amorphous InGaZnO4 (a-InGaZnO4), Ga atom (bonded to 5 O; 2.92 Å from the defect) at interstitial H (charge -1; as a hydroxyl; nearest metals Ga at 2.4 Å, Zn at 2.7 Å, In at 2.7 Å, Ga at 2.9 Å and Ga at 3.0 Å) / LAK on r²SCAN geometries (remark: such values missed their lab check; a learned potential made the glass; metals trap two of the electrons, and in HSE06 such forms are almost never as stable as charge +1; includes a lasting rearrangement of the glass) / ⁷¹Ga quadrupole coupling C_Q (eQV_zz/h) 14.3 MHz